DFT results

When rhombohedral perovskite HgTiO$_3$ in R$\bar{3}$c is calculated with r2SCAN, the field gradient Vzz (Ti) is -0.34 ×10²¹ V/m², the field gradient's asymmetry (Ti) is 0.00, the quadrupole coupling size (Ti) is 2.03 MHz, the highest NQR line (Ti) is 0.434 MHz, the field gradient Vzz (O) is 3.60 ×10²¹ V/m² and the field gradient's asymmetry (O) is 0.82.
We ran r2SCAN on orthorhombic Fe14 Ir1 Mn1 in Cmmm and found that its field gradient Vzz (Mn) is 1.00 ×10²¹ V/m², its field gradient's asymmetry (Mn) is 0.92, its quadrupole coupling size (Mn) is 8.01 MHz and its highest NQR line (Mn) is 2.15 MHz.
We ran r²SCAN+rVV10 on monoclinic As1 I1 Se1 in P2$_1$/c and found that its field gradient Vzz (I) is 60.6 ×10²¹ V/m², its field gradient's asymmetry (I) is 0.13, its quadrupole coupling size (I) is 1008 MHz and its highest NQR line (I) is 301 MHz.
When orthorhombic Bi1 In1 Sn2 Te5 in Cmc2$_1$ is calculated with r²SCAN+rVV10, the field gradient Vzz (Bi) is 3.09 ×10²¹ V/m², the field gradient's asymmetry (Bi) is 0.55, the quadrupole coupling size (Bi) is 31.5 MHz, the highest NQR line (Bi) is 5.13 MHz, the field gradient Vzz (In) is -4.54 ×10²¹ V/m² and the field gradient's asymmetry (In) is 0.70.